orthorhombic CuCNH2S2 (space group No. 19) by r2SCAN meta-GGA => bulk modulus 31 GPa
NdIrIn2 (space group Cmcm) by r2SCAN meta-GGA => formation energy -0.7 eV per atom
VCo7 (space group P-6m2) by r2SCAN meta-GGA => magnetic moment 1.1 μB per atom
tetragonal LaRhSn5 (space group No. 123) by r2SCAN meta-GGA => mean Bader charge (La) 1.37 e, mean Bader charge (Rh) -0.84 e, mean Bader charge (Sn) -0.11 e
orthorhombic Sr2Pd6AsTe (space group No. 59) by r2SCAN meta-GGA => field gradient Vzz (Sr) 0.49 ×10²¹ V/m², field gradient's asymmetry (Sr) 0.23, quadrupole coupling size (Sr) 3.64 MHz, highest NQR line (Sr) 0.604 MHz, field gradient Vzz (As) -2.99 ×10²¹ V/m², field gradient's asymmetry (As) 0.90
orthorhombic Pd6Au5Bi (space group No. 71) by r2SCAN meta-GGA => field gradient Vzz (Bi) -25.4 ×10²¹ V/m², field gradient's asymmetry (Bi) 0.29, quadrupole coupling size (Bi) 259 MHz, highest NQR line (Bi) 42.8 MHz
orthorhombic YSi3 (space group No. 63) by r2SCAN meta-GGA => unscreened plasma energy of free electrons 5.12 eV, least unscreened plasma energy over polarisations 2.74 eV, lowest plasmon 16.38 eV, plasmonic quality −ε1/ε2 at 633 nm 0.26, sunlight absorbed by an opaque piece 39 %, daylight through a 10 nm film 25 %
orthorhombic LaNbPt2Sn2 (space group No. 31) by r2SCAN meta-GGA => nearest neighbours (Nb–Pt) 2.53 Å, nearest neighbours (Pt–Sn) 2.68 Å, nearest neighbours (La–Pt) 2.95 Å
Ca3CrN3 (space group Cmcm) by r2SCAN meta-GGA => bulk over shear modulus 1.69, longitudinal sound speed 7.13 km/s, transverse sound speed 4.10 km/s, mean sound speed 4.55 km/s, Debye temperature 545 K, minimum lattice thermal conductivity 1.4 W/(m K)
hexagonal Cu5Ga (space group No. 189) by r2SCAN meta-GGA => volume 12 Å³ per atom
monoclinic AlAsBr6 (space group No. 12) by r2SCAN+rVV10 => mean Bader charge (Al) 2.35 e, mean Bader charge (As) 1.04 e, mean Bader charge (Br) -0.57 e
Bi3NF6 (space group Pbcm) by r2SCAN meta-GGA => elastic constant (C44) 30.4 GPa, elastic constant (C55) 36.4 GPa, elastic constant (C66) 30.9 GPa
Zr4FeZn3 (space group P4/mmm) by r2SCAN meta-GGA => resistivity times mean free path along worst axis 85.0 ×10⁻¹⁶ Ω m²
rhombohedral Sr3MgPtO6 (space group No. 167) by r2SCAN meta-GGA => energy above hull 0.0 meV/atom, cohesive energy 5.21 eV/atom, density 6.45 g/cm³, formation energy with spin-orbit coupling -2.501 eV/atom
tetragonal Sc2BiO (space group No. 129) by r2SCAN meta-GGA => interband ε2 (0.5 eV) 17, interband ε2 (0.75 eV) 15, interband ε2 (1 eV) 14, interband ε2 (1.25 eV) 12, interband ε2 (1.5 eV) 12, interband ε2 (2 eV) 9.6
triclinic C11H18CdO10 (space group No. 2) by r2SCAN+rVV10 => shear modulus 7.9 GPa, Young's modulus 21.3 GPa, Poisson ratio 0.34, density 1.97 g/cm³, hydrostatic bulk modulus 17.6 GPa, universal anisotropy index 3.9